Simulation summary

formula & case & functional & remark & result \\
\hline
CHCHCHCH adsorbed on the Mo(110) surface & - & rev-vdW-DF2 & - & net Bader charge on the adsorbate -1.55 e; work function change on adsorption (one adsorbate per 1.12 nm²) -0.45 eV; highest harmonic wavenumber of the adsorbate 3036 cm-1 \\
HfCp(NMe2)3 adsorbed on Ru(0001), with a full layer of H in fcc hollows & molecularly adsorbed at 0.99 per nm² & r2SCAN+rVV10 & at best metastable, as a reacted form is lower in r2SCAN+rVV10 & net Bader charge on the adsorbate 0.10 e; work function change on adsorption -0.75 eV \\
3-hexyne adsorbed on amorphous SiO2 with 2.1 OSiMe3 and 2.1 OH per nm² & molecularly adsorbed at 0.69 per nm² & r2SCAN+rVV10 & distant slab atoms move, so it may depend on the cell's size; one small patch, and a learned potential made the glass; the surface is metastable, as it has a lower form; at best metastable, as a reacted form is lower in r2SCAN+rVV10 & net Bader charge on the adsorbate 0.02 e; vacuum level shift on adsorption -0.04 eV \\